[HSE06-D3(BJ) on r2SCAN+rVV10 geometries] bilayer of GaSe-type GaInTe2 (Te-In-Ga-Te from the bottom) on GaSe-type GaInTe2 (Te-Ga-In-Te from the bottom) in AbbA CbbC stacking, stacking listed bottom to top, anions in uppercase (remark: not checked against measurements; sensitive to the layer spacing, which this method didn't relax): energy vs. the AbbA BaaB stacking = -4.49 meV per unit cell